Simulation summary

rigid-ion Morse (force field) run on Ti₃SnO₈ (titanium tin oxide) [R-3, No. 148] (remark: doubtful: the cell and its end members may not have kept one structure) finished: E_mix (ref. SnO₂ and TiO₂, both Pa-3) = -17.53 meV per atom
PW91 run on HfZrO4 [P-4m2] finished: computed widest DOS gap near the Fermi level E_F = 4.154 eV, computed highest occupied to lowest unoccupied eigenvalue gap = 4.154 eV